First-principles data

crystal	symmetry	theory	mean first-shell distance ⟨R⟩ for the O site [Å]
SnGeO$_3$	P2$_1$/c	r2SCAN+rVV10	1.764